Calculated properties

Formula & System & Theory & Density of states within about 0.2 eV of the Fermi energy [states/eV per atom] \\
\hline
vulcanite copper monotelluride & 2D sheet, 2 monolayers & optB86b-vdW & 0.369 \\